PBEsol predicts that a v_Nb⁰ center in L12 NbZn3 [Pm-3m] (in the zinc-rich limit, using a cell of 32 atoms) has a defect formation energy of 1.5 eV.